{"formula": "Cr2(CN2)3 (chromium(III) carbodiimide)", "sg": "No. 167", "xc": "PBEsol+U", "high-frequency relative permittivity": 7.31, "frequency of the softest optical mode at the Brillouin-zone center [cm-1]": 77, "highest zone-centre phonon wavenumber with the longitudinal-optical (LO) correction [cm-1]": 2164, "wavenumber of the lowest infrared-active vibration [cm-1]": 192, "birefringence Δn at zero frequency": 2.08}
{"formula": "BaGa2Te4", "sg": "No. 66", "xc": "r2SCAN+rVV10", "density [g/cm³]": 5.35, "energy relative to the most stable decomposition products [meV atom⁻¹]": -47, "cohesion energy [eV atom⁻¹]": 3.55}
{"formula": "Cl6Cs2RbY", "sg": "No. 225", "xc": "r2SCAN+rVV10", "density [g/cm³]": 3.00, "energy relative to the most stable decomposition products [meV atom⁻¹]": 39, "cohesion energy [eV atom⁻¹]": 3.97}
{"formula": "Sr2Sb2O2Se3", "sg": "C2/c", "xc": "r2SCAN+rVV10 with independent particles and HSE06's gap, at long wavelengths", "long-wavelength birefringence in the independent-particle approximation": 1.144, "n(0) (IPA)": 3.03}
{"formula": "NaPb6S7", "sg": "No. 148", "xc": "r2SCAN", "E_form [eV atom⁻¹]": -0.71}
{"formula": "TlInCl2", "sg": "C2/m", "xc": "r2SCAN", "me* [mₑ]": 0.32}
{"formula": "BrCMgY", "sg": "No. 164", "xc": "HSE06+D3", "net spin moment [μ_B/atom]": 0.00}
{"formula": "La2Ni2Br", "sg": "Ama2", "xc": "r2SCAN", "ρph(300 K) along the best-conducting direction (r2SCAN) [μΩ-cm]": 82.64, "resistivity ratio of the least conductive to the most conductive direction at the r2SCAN level": 18.15, "ρph(77 K) from Ziman's formula with r2SCAN [μΩ-cm]": 26.95, "r2SCAN phonon-limited TCR at 300 K [% per K]": 0.349, "Drude relaxation time at 300 K (r2SCAN) [fs]": 11.4, "r2SCAN plasma frequency [eV]": 1.78}
{"formula": "As2CsIn2", "sg": "No. 139", "xc": "PBE", "calculated VBM–CBM gap [eV]": 0.00}
{"formula": "PbSe2Sn", "sg": "No. 31", "xc": "r2SCAN+rVV10", "net spin moment [μ_B/atom]": 0.00}
{"formula": "C3MgTa2", "sg": "No. 71", "xc": "r2SCAN", "calculated VBM–CBM gap [eV]": 0.00}
{"formula": "Be3Cu2Os", "sg": "No. 123", "xc": "r2SCAN", "calculated VBM–CBM gap [eV]": 0.00}